Simulation summary

* amorphous In-Ga-O with In:Ga = 1:2, O atom (bonded to 3 Ga; 2.77 Å from the defect) at an O vacancy (charge 0; the missing O was bonded to 3 Ga; nearest metals Ga at 1.4 Å, Ga at 1.6 Å, Ga at 2.3 Å, In at 3.2 Å and In at 3.7 Å): HSE06 on r2SCAN geometries (remark: such values missed their lab check; a learned potential made the glass; includes a lasting rearrangement of the glass) quadrupole coupling C_Q of ¹⁷O 6.50 MHz
* amorphous In-Ga-Zn oxide (In:Ga:Zn = 3:1:1), O atom (bonded to 3 In and 1 Ga; 3.65 Å from the defect) at an O vacancy (charge 0; the missing O was bonded to 2 In and 2 Zn; nearest metals Zn at 1.5 Å, In at 1.9 Å, In at 2.3 Å, Zn at 2.3 Å and Zn at 3.5 Å): r²SCAN (remark: such values missed their lab check; a learned potential made the glass; it may ionize in a larger cell) quadrupole coupling C_Q of ¹⁷O -3.77 MHz, field-gradient asymmetry η 0.89
* amorphous phase of In-Ga-Zn-O with 1:1:4 cation stoichiometry, O atom (bonded to 1 In, 1 Ga and 1 Zn; 3.61 Å from the defect) at an O vacancy holding one H (charge -1; as H on metal; the missing O was bonded to 1 In and 2 Zn; nearest metals Zn at 1.6 Å, Zn at 1.8 Å, In at 1.8 Å, Zn at 2.8 Å and In at 2.9 Å): HSE06 on r2SCAN geometries (remark: such values missed their lab check; a learned potential made the glass; metals trap two of the electrons, and in HSE06 such forms are almost never as stable as charge +1) quadrupole coupling C_Q of ¹⁷O 4.95 MHz
* amorphous In-Ga-O with In:Ga = 1:5, O atom (bonded to 3 Ga; 4.00 Å from the defect) at an O vacancy (charge 0; the missing O was bonded to 2 In and 2 Ga; nearest metals Ga at 1.0 Å, Ga at 2.2 Å, In at 2.2 Å, In at 2.8 Å and Ga at 3.2 Å): r²SCAN (remark: such values missed their lab check; a learned potential made the glass) quadrupole coupling C_Q of ¹⁷O 6.46 MHz, field-gradient asymmetry η 0.27
* amorphous In-Ga-O with In:Ga = 1:1, O atom (bonded to 1 In and 2 Ga; 2.88 Å from the defect) at interstitial H (charge -1; as a hydroxyl; nearest metals In at 2.5 Å, In at 2.5 Å, In at 2.6 Å, In at 2.8 Å and Ga at 3.0 Å): r²SCAN (remark: such values missed their lab check; a learned potential made the glass; metals trap two of the electrons, and in HSE06 such forms are almost never as stable as charge +1; includes a lasting rearrangement of the glass) quadrupole coupling C_Q of ¹⁷O 4.67 MHz, field-gradient asymmetry η 0.48
* amorphous In-Ga oxide (In:Ga = 3:1), O atom (bonded to 3 In; 2.56 Å from the defect) at interstitial H (charge -1; as H on metal; nearest metals In at 1.8 Å, In at 1.9 Å, In at 3.0 Å, In at 3.1 Å and In at 3.1 Å): HSE06 on r2SCAN geometries (remark: such values missed their lab check; a learned potential made the glass; usually not the lowest form at this charge) quadrupole coupling C_Q of ¹⁷O 3.07 MHz
* amorphous Ga-Zn-O with Ga:Zn = 2:1, O atom (bonded to 2 Ga and 1 Zn at 1.88 to 1.99 Å), defect-free, quenched sample 7: HSE06 on r2SCAN geometries (remark: such values missed their lab check; a learned potential made the glass) quadrupole coupling C_Q of ¹⁷O 2.75 MHz
* amorphous In-Zn-O with In:Zn = 1:2, O atom (bonded to 3 In and 1 Zn at 1.97 to 2.63 Å), defect-free, quenched sample 3: r²SCAN (remark: such values missed their lab check; a learned potential made the glass) quadrupole coupling C_Q of ¹⁷O -2.25 MHz, field-gradient asymmetry η 0.37
* amorphous In-Zn-O with In:Zn = 1:5, O atom (bonded to 4 Zn at 1.95 to 2.08 Å), defect-free, quenched sample 3: HSE06 on r2SCAN geometries (remark: such values missed their lab check; a learned potential made the glass) quadrupole coupling C_Q of ¹⁷O 2.65 MHz
* amorphous In-Zn-O with In:Zn = 2:1, O atom (of a hydroxyl; neighbours Zn at 2.10 Å (which has 4 O), In at 2.15 Å (5 O), In at 2.23 Å (5 O); H at 1.016 and 2.27 Å; 1.02 Å from the defect) at two interstitial H from a split H2 (charge 0; as one H on metal and a hydroxyl; the metals nearest to either H are Zn at 1.8 Å, In at 2.0 Å, Zn at 2.5 Å, In at 2.6 Å and In at 2.6 Å): LAK on r2SCAN geometries (remark: such values missed their lab check; a learned potential made the glass; the sign means little, as η is near 1) quadrupole coupling C_Q of ¹⁷O -2.83 MHz, field-gradient asymmetry η 0.71
* amorphous phase of In-Ga-Zn-O with 4:1:1 cation stoichiometry, O atom (bonded to 1 In, 1 Ga and 2 Zn; 3.35 Å from the defect) at interstitial H (charge -1; as H on metal; nearest metals Zn at 1.8 Å, In at 1.8 Å, Zn at 3.2 Å, Ga at 3.4 Å and Ga at 3.7 Å): r²SCAN (remark: such values missed their lab check; a learned potential made the glass; usually not the lowest form at this charge; includes a lasting rearrangement of the glass) quadrupole coupling C_Q of ¹⁷O -3.68 MHz, field-gradient asymmetry η 0.81
* amorphous InGaZnO4 of low density (5.24 g/cm³), O atom (bonded to 3 In and 1 Zn; 3.14 Å from the defect) at an O vacancy holding one H (charge -1; as H on metal; the missing O was bonded to 2 In and 1 Zn; nearest metals In at 1.5 Å, In at 1.8 Å, Zn at 2.1 Å, Ga at 3.3 Å and Zn at 3.5 Å): LAK on r2SCAN geometries (remark: such values missed their lab check; a learned potential made the glass; it may ionize in a larger cell; metals trap two of the electrons, and in HSE06 such forms are almost never as stable as charge +1) quadrupole coupling C_Q of ¹⁷O 2.21 MHz